First-principles data

Q: What does r2SCAN give for BaSrAu2In2 in P-3m1 (remark: metallic, and in good metals electrons carry most of the heat)?
A: The K/G is 3.23, the longitudinal speed of sound is 2.71 km s⁻¹, the transverse wave speed cT is 1.27 km s⁻¹, the mean acoustic wave velocity is 1.43 km s⁻¹, the Debye temperature is 138 K and the minimum lattice thermal conductivity is 0.31 W/m·K.

Task: estimate the r2SCAN result for cubic Lu₃Au₃Sb₄ in I4̄3d.
Answer: K/G 2.18, longitudinal speed of sound 3.58 km s⁻¹, transverse wave speed cT 1.91 km s⁻¹, mean acoustic wave velocity 2.13 km s⁻¹, Debye temperature 222 K and minimum lattice thermal conductivity 0.50 W/m·K

Q: What does r2SCAN+rVV10 give for CuPt-ordered InGaAs2 in R3m?
A: The K/G is 1.84, the longitudinal speed of sound is 4.53 km s⁻¹, the transverse wave speed cT is 2.54 km s⁻¹, the mean acoustic wave velocity is 2.83 km s⁻¹, the Debye temperature is 287 K and the minimum lattice thermal conductivity is 0.62 W/m·K.

Task: estimate the r2SCAN+rVV10 result for C7H7LiO4 in P21/c.
Answer: K/G 3.46, longitudinal speed of sound 3.81 km s⁻¹, transverse wave speed cT 1.74 km s⁻¹, mean acoustic wave velocity 1.96 km s⁻¹, Debye temperature 276 K and minimum lattice thermal conductivity 0.91 W/m·K

As measured, B2O3 (amorphous) has a longitudinal speed of sound of 3.47 km/s (290 K) and a Debye temperature of 276 K (from elastic constants). As measured, B2O3 (amorphous, glass) has a transverse speed of sound of 1.933 km/s (ultrasonic).
Task: estimate the r2SCAN result for orthorhombic boric oxide in P2₁2₁2₁.
Answer: K/G 1.05, longitudinal speed of sound 11.2 km s⁻¹, transverse wave speed cT 7.24 km s⁻¹, mean acoustic wave velocity 7.94 km s⁻¹, Debye temperature 1226 K and minimum lattice thermal conductivity 3.8 W/m·K

Q: What does r2SCAN give for tetragonal Y₂PdZn in P4/mmm (remark: metallic, and in good metals electrons carry most of the heat)?
A: The K/G is 2.27, the longitudinal speed of sound is 4.35 km s⁻¹, the transverse wave speed cT is 2.29 km s⁻¹, the mean acoustic wave velocity is 2.56 km s⁻¹, the Debye temperature is 273 K and the minimum lattice thermal conductivity is 0.63 W/m·K.

Task: estimate the r2SCAN+U result for trirutile LiFe₂F₆ in P4₂nm.
Answer: K/G 2.28, longitudinal speed of sound 5.74 km s⁻¹, transverse wave speed cT 3.02 km s⁻¹, mean acoustic wave velocity 3.38 km s⁻¹, Debye temperature 449 K and minimum lattice thermal conductivity 1.3 W/m·K

Q: What does r2SCAN give for hexagonal Sc₂CSe in P6₃/mmc (remark: metallic, and in good metals electrons carry most of the heat)?
A: The K/G is 1.39, the longitudinal speed of sound is 7.26 km s⁻¹, the transverse wave speed cT is 4.40 km s⁻¹, the mean acoustic wave velocity is 4.86 km s⁻¹, the Debye temperature is 570 K and the minimum lattice thermal conductivity is 1.4 W/m·K.